DFT results

r2SCAN gives CaAu₄ZnAl₂ [R3̄m, no. 166] a DOS at the Fermi level of 0.30 per eV per atom.